DFT results

r²SCAN predicts that ZrSi4C5 [P3m1] (remark: without LO-TO splitting) has an ω_max(Γ) of 902 cm-1.

HISS gives V2CuAl [P4/mmm] (remark: without LO-TO splitting) an ω_max(Γ) of 380 cm-1.

r²SCAN gives ordered HgSe0.75Te0.25 [R3m] ((11-20) in-plane biaxial strain of -1.2%) (remark: without LO-TO splitting) an ω_max(Γ) of 174 cm-1.

MACE-MPA-0 (machine-learned potential) gives ordered Rb0.5K1.5S [P-4m2] (fixed CsK3S2 cell) (remark: without LO-TO splitting) an ω_max(Γ) of 160 cm-1.